Computed values

ZrHfC2 (#166), (0001)-plane biaxial strain: +1%
functional: PBEsol
ε⊥ (normal to the (0001) plane): -0.578 %

InGaAsSb (#25), +2% [010] uniaxial strain
functional: PET-OMat-S (machine-learned potential)
volume per atom: 30.2 Å3/atom

PtSr2O2S2 (#44), -0.5% [001] uniaxial strain
functional: PBE
remark: doubtful
density of states N(E) averaged over approximately EF ± 0.2 eV: 0.136 states/eV per atom

PtCo2Fe3 (#65)
functional: revPBE
calculated electronic band gap: 0.00 eV

NbW3S8 (Cm)
functional: GFN1-xTB (tight binding)
density of states N(E) averaged over approximately EF ± 0.4 eV: 0.551 states/eV per atom

GaInN2 (#156)
functional: PET-MAD-S 1.6 (machine-learned potential)
volume per atom: 13.4 Å3/atom

PbSnSbBi (R3m), on the lattice of PbSnAsBi
functional: PBE
mean NN distance: 3.167 angstrom
avg. NN distance at the Sb site (4 neighbors): 3.163 angstrom

PbZr2SiO8 (#119), uniaxially strained by +2.4% along [001], zero transverse strain
functional: PBEsol
mean NN distance: 1.897 angstrom
smallest first-neighbour distance of silicon: 1.669 angstrom
longest Si–neighbour distance in the first coordination sphere: 1.669 angstrom